DFT results

Within HSE06-D3(BJ) on r2SCAN+rVV10 geometries, one Br atom on free-standing monolayer h-BN with a four-atom hole (one B and its three neighbours) (remark: r2SCAN+rVV10 missed the one such barrier measured; bonds of the sheet break open; partly strain, at r2SCAN+rVV10's lattice constant) is found to have a barrier to pass through the sheet from where it lands of 1.34 eV, an energy relative to the free atom (at the transition state for passing through) of -0.33 eV, an energy relative to ½ Br2 (at the transition state for passing through) of 0.82 eV and an energy relative to an adatom on the pristine sheet (at the transition state for passing through) of 0.10 eV.